Compound  Symmetry  Method  Remark  Result
MoHfN  P3m1  PBEsol  -  elastic constant C13 153.1 GPa; elastic constant C33 446.1 GPa; elastic constant C44 102.9 GPa; Drude plasma energy (mean over directions) 4.597 eV; Drude plasma energy (in the basal plane) 4.486 eV; Drude plasma energy (along c) 4.811 eV
MgHg5Se3Te3  P3m1  PBEsol  doubtful  elastic constant C13 29.95 GPa; elastic constant C33 71.55 GPa; elastic constant C44 10.82 GPa
BSbO4  I41/amd  LDA  -  elastic constant C13 163.3 GPa; elastic constant C33 575.0 GPa; elastic constant C44 125.6 GPa; Poisson's ratio (Hill average) 0.281; longitudinal speed of sound in a polycrystal 7.975 km/s; transverse speed of sound in a polycrystal 4.400 km/s
B6N5As  R32  GFN1-xTB (tight binding)  -  elastic constant C13 8.13 GPa; elastic constant C33 35.13 GPa; elastic constant C44 8.39 GPa
ordered Sn0.1Si0.9  I-4  PBEsol  -  elastic constant C13 58.29 GPa; elastic constant C33 143.5 GPa; elastic constant C44 67.77 GPa; Poisson's ratio (Hill average) 0.233; Vickers hardness (empirical estimate) 8.459 GPa; longitudinal speed of sound in a polycrystal 7.442 km/s
MgP2O6  P42/mnm  PBEsol  -  elastic constant C13 140.9 GPa; elastic constant C33 635.6 GPa; elastic constant C44 168.9 GPa; Poisson's ratio (Hill average) 0.256
δ-tungsten mononitride  -  PBE  -  elastic constant C13 259.3 GPa; elastic constant C33 692.3 GPa; elastic constant C44 106.9 GPa
Nb2CN  P4/mmm  PBE  -  elastic constant C13 137.4 GPa; elastic constant C33 642.8 GPa; elastic constant C44 139.7 GPa; Drude plasma energy (mean over directions) 8.299 eV; Drude plasma energy (in the basal plane) 8.303 eV; Drude plasma energy (along c) 8.292 eV
Ga7P6As  R3m  LDA  -  elastic constant C13 41.08 GPa; elastic constant C33 180.3 GPa; elastic constant C44 48.66 GPa; Poisson's ratio (Hill average) 0.241; Vickers hardness (empirical estimate) 8.274 GPa; longitudinal speed of sound in a polycrystal 6.020 km/s
beta-ZnPd  P4/mmm  PBEsol  -  elastic constant C13 149.6 GPa; elastic constant C33 192.9 GPa; elastic constant C44 91.00 GPa; Poisson's ratio (Hill average) 0.338; longitudinal speed of sound in a polycrystal 4.893 km/s; transverse speed of sound in a polycrystal 2.418 km/s
CV2  P-3m1  PBEsol  -  elastic constant C13 111.1 GPa; elastic constant C33 468.8 GPa; elastic constant C44 48.13 GPa; Drude plasma energy (mean over directions) 2.485 eV; Drude plasma energy (in the basal plane) 2.439 eV; Drude plasma energy (along c) 2.573 eV
TlKCl2  P-3m1  RPBE  -  elastic constant C13 9.61 GPa; elastic constant C33 31.64 GPa; elastic constant C44 6.82 GPa; Poisson's ratio (Hill average) 0.310; longitudinal speed of sound in a polycrystal 2.606 km/s; transverse speed of sound in a polycrystal 1.368 km/s